First-principles data

KRb₃Br₃ClF₄ (Amm2) was studied in SevenNet-l3i5 (machine-learned potential), where its B_0 equals 16 GPa.
Within PET-OMat-S+D3(BJ) (machine-learned potential), ZrPbS3Se (Cmc21) is found to have a B_0 of 28 GPa.
Ge₃Si₂C (I4̄m2) was studied in DFT-PBEsol, where its B_0 equals 98 GPa.
Within DFT-PBEsol, VNb₂CN₂ (I4/mmm) is found to have a B_0 of 270 GPa.